Computed values

Crystal  Symmetry  Case  Functional  Remark  Result
Mn3Co2IrGe6  Cmmm  -  r2SCAN  doubtful: it includes the strain energy of another functional's geometry  E_form -0.08 eV per atom
BiGaN₂ (bismuth gallium nitride)  P3m1  in the InGaN₂ lattice  rSCAN  -  D(E) averaged from about 0.2 eV below to about 0.2 eV above EF 0.106 states/eV per atom
InGaAl₆N₈ (indium gallium aluminum nitride)  Pm  -  LDA  -  calculated smallest direct gap 2.567 eV
ZrTaSi₂ (zirconium tantalum silicide)  Pmmn  -  PBEsol  -  calculated bandgap energy 0.00 eV
Ba₂SrNb₃O₉ (barium strontium niobium oxide)  P3̄m1  -  MACE-MPA-0 (machine-learned potential)  -  single-crystal elastic constant C44 87.36 GPa; ν_VRH 0.304; polycrystalline longitudinal sound velocity 6.436 km s⁻¹; aggregate shear-wave velocity VS 3.413 km s⁻¹; ΘD (elastic) 470.6 K
51R-SiC  R3m  biaxial ε∥ = -0.8%, (0001) plane  PBE  -  strain perpendicular to the (0001) plane 0.155 %
CrCo₃Ge₂O₈  Imma  -  r2SCAN  -  largest atomic spin magnetic moment 3.120 Bohr magnetons
PdNiSi2  Pmn21  +2% biaxial strain in the (010) plane, other dimensions held  LDA  -  density of states at the Fermi level 0.301 states/eV per atom; strain energy 12.50 meV per atom; average of the two in-plane principal stresses (tension taken as positive) 7.360 GPa
GaAl₇N₈ (gallium aluminum nitride)  P3m1  -  PBEsol  -  orientationally averaged effective hole mass (harmonic average) 0.792 mₑ
CoNi₄Si₁₀ (cobalt nickel silicide)  I4/m  -  PBEsol  -  V/N 12.8 Å³ per atom
In2AlN2As  Pm  +0.8% biaxial strain in the (010) plane  PBEsol  -  lattice constant a 6.407 angstrom; cell parameter along the b axis 3.518 angstrom; c 9.103 angstrom; volumetric mass density 5.830 g/cm3; mean NN distance 2.135 angstrom; d_min(N–first shell) 1.909 angstrom
intermetallic TaAl  P4/mmm  -  WC  -  V/N 16.5 Å³ per atom